First-principles data

Formula; Symmetry; Case; Method; Remark; Result
InNbTa; I4mm; -; r2SCAN meta-GGA; -; density of states within about 0.4 eV of the Fermi energy 0.736 states/eV per atom
GeLaPtSi; P2_1/m; -; HISS; -; density of states within about 0.4 eV of the Fermi energy 0.283 states/eV per atom
Fe3Ge; Fm-3m; -; optB86b-vdW; doubtful; total magnetic moment per cell 21.76 μ_B
Co4ScZn; F-43m; -; HSE06 hybrid DFT; -; "density of states within about 0.4 eV of the Fermi energy 0.375 states/eV per atom; spin polarization near the Fermi level -7.93 %; maximum site-projected spin moment 1.857 μ_B"
Al5As6In; C2; -; PET-OMAD-S (machine-learned potential); without LO-TO splitting; highest phonon wavenumber at q = 0 (without LO–TO splitting) 360 1/cm
Pt3S2Se2Te2; C2/m; (001) surface, 17.4 Å film; GGA-PBEsol; -; work function Φ 5.1 eV
Hf3S8Te2Zr2; P-3m1; P replacing S (site 1 of 4), substitution level 1/32; r2SCAN+D3(BJ); -; "lattice constant a 3.695 Å; c-axis length 30.53 Å; mean distance between the dopant and its 3 nearest neighbours 2.509 Å; relative change in volume per atom -0.007 %"
GePtZr; Pnma; (001) slab, 3.8 Å thick film; DFT-LDA; -; computed band gap E_g 0.0 eV
HfSTe7Zr3; P3m1; Y replacing Hf, substitution level 1/4; HSE06+D3(BJ); -; substitutional energy -0.8 eV
Bi5S3SbTe6; -; Se replacing Te (site 2 of 6) in a sheet, substitution level 1/12; HSE12s; -; "computed largest spacing between adjacent energy levels near the Fermi level 1.144 eV; computed E_LUMO − E_HOMO 1.144 eV"
PtCoO2; R-3m; Au substituting for Pt, 1 in 7; r2SCAN+rVV10; -; substitutional energy 1.0 eV
Ga4NiSc; P2_1/m; In replacing Ga (2-fold site), substitution level 1/16; GAM; -; density of states within about 0.4 eV of the Fermi energy 0.327 states/eV per atom
Ag2CaPd2Sr; Imm2; -; r2SCAN meta-GGA; -; volume per atom 21 Å^3/atom
La2Co2GeSi; P4mm; -; PBEsol+DMFT; -; "max. long-lived d moment (PM state) 0.414 μ_B; maximum instantaneous local moment of a d shell 1.460 μ_B; quasiparticle mass renormalization 1.750"
Ir3Cu4Al3; P2/m; (100) surface, 11.3 Å film; vdW-DF-C09; -; computed band gap E_g 0.0 eV
CFKMnO3; P-6c2; -; PBEsol+U; not the ground state; maximum site-projected spin moment 4.703 μ_B
As2K2PbSn; P3m1; -; GGA-PBEsol; -; "elastic stiffness constant C13 15.59 GPa; elastic stiffness constant C33 35.07 GPa; elastic stiffness constant C44 15.03 GPa; Poisson's ratio (Hill) 0.250; longitudinal wave velocity of the polycrystalline aggregate 3.096 km/s; S-wave velocity of the polycrystalline material 1.786 km/s"
Pd8ZnIn2; C2/m; (110) surface, 7.8 Å film; r2SCAN meta-GGA; -; "mean nearest-neighbor separation 2.643 Å; z_max − z_min of the slab's atomic positions 7.103 Å; shortest nearest-neighbor distance 2.559 Å"
GeSb4Se4; P-3m1; -; DFT-LDA; -; "Voigt–Reuss–Hill shear modulus 32.31 GPa; polycrystalline Young's modulus (Hill) 79.90 GPa; elastic stiffness constant C11 108.3 GPa; elastic stiffness constant C12 28.45 GPa; elastic stiffness constant C13 34.24 GPa"
F6PbPd; R-3m; (11-20) slab, 11.0 Å thick film; HSE12s; -; computed band gap E_g 3.6 eV
Au4Cu2Zn3; C2/m; (010) slab, 7.6 Å thick film; HSE06 hybrid DFT; doubtful: it includes the strain energy of another functional's geometry; surface energy 1.2 J/m2
CuPd3Pt2; P4/mmm; (110) slab, 3.9 Å thick film; r2SCAN+SOC; doubtful: it includes the strain energy of another functional's geometry; surface energy 1.9 J/m2
Si2Zr; C2/c; Pt replacing Si (next to 4 Si and 4 Zr), substitution level 1/20; rMS-RPBEl; -; density of states within about 0.4 eV of the Fermi energy 0.265 states/eV per atom
Sr2Ca2Bi2S; I4/mmm; -; GGA-PBEsol; -; bulk modulus B_0 38 GPa